formula & space group & theory & formation enthalpy [eV/atom] \\
\hline
C8F8 & I41/a & r2SCAN+rVV10 & -0.94 \\
chalcopyrite BeGeP$_{2}$ & - & r2SCAN+rVV10 & -0.34 \\
Pb15Tm8CdSb8O48 & P1 & r2SCANh & -2.09 \\
CoO2 & I4/m & hybrid DFT (HSE06) & -0.84 \\